Computed values

Y2SO6 [I-42m] / MACE-MPA-0 (machine-learned potential) / lowest optical phonon frequency at Γ (imaginary shown as negative) 78.09 cm-1
C10H10Cl4N2Pt [C2/m], at 3 GPa / rVV10 / lowest optical phonon frequency at Γ (imaginary shown as negative) 62.17 cm-1
C34H42N6NiS4 [P-1], external pressure of 1 GPa / rVV10 (remark: doubtful: the cell isn't fully relaxed) / lowest optical phonon frequency at Γ (imaginary shown as negative) 37.29 cm-1
Ag3Pt4 [I4/mmm] / PBEsol / lowest optical phonon frequency at Γ (imaginary shown as negative) 38.65 cm-1